Calculated properties

[DFT-r2SCAN] AlFe5Hf4 in P4/mmm: shortest Fe–Fe bond length = 2.40 Å, first-neighbor distance r(Fe–Al) = 2.54 Å, first-neighbor distance r(Hf–Fe) = 2.71 Å
[r2SCAN+rVV10] CdInGaTe2Se2 in C2: first-neighbor distance r(Ga–Se) = 2.43 Å, first-neighbor distance r(Ga–Te) = 2.61 Å, first-neighbor distance r(In–Se) = 2.61 Å, first-neighbor distance r(Cd–Se) = 2.67 Å
[DFT-r2SCAN] Cu4Au4In in I4/m: shortest Cu–Cu bond length = 2.36 Å, first-neighbor distance r(Cu–Au) = 2.60 Å, first-neighbor distance r(Cu–In) = 2.90 Å
[r2SCAN+rVV10] CaSr2GeN in P4/mmm: first-neighbor distance r(Ca–N) = 2.36 Å, first-neighbor distance r(Sr–N) = 2.59 Å, first-neighbor distance r(Sr–Ge) = 3.50 Å
[DFT-r2SCAN] Ba7ZrB6O18 in R-3: first-neighbor distance r(B–O) = 1.37 Å, first-neighbor distance r(Zr–O) = 2.10 Å, first-neighbor distance r(Ba–O) = 2.61 Å
[DFT-r2SCAN] Y6Ge2PS3 in C2/m: first-neighbor distance r(Y–Ge) = 2.81 Å, first-neighbor distance r(Y–P) = 2.81 Å, first-neighbor distance r(Y–S) = 2.85 Å
[DFT-r2SCAN] Ga4Ag3MgSr2 in P-4m2: first-neighbor distance r(Ag–Ga) = 2.62 Å, first-neighbor distance r(Mg–Ga) = 2.73 Å, first-neighbor distance r(Sr–Ag) = 3.38 Å
[DFT-r2SCAN] Rh6TaTi in P4/mmm: shortest Rh–Rh bond length = 2.71 Å, first-neighbor distance r(Ti–Rh) = 2.71 Å, first-neighbor distance r(Ta–Rh) = 2.72 Å